interstitial H near the interface of amorphous HfO2 on monolayer WS2, 0.4 Å into the monolayer WS2 from interface 2, bonded to 1 O at charge +1, bonded to 1 Hf at charge -1 by r²SCAN+rVV10 (remark: one site in one model; a metastable level in HSE06; the same calculation in HSE06 missed its lab check) => transition level above valence band of monolayer WS2 (0/-1) 1.06 eV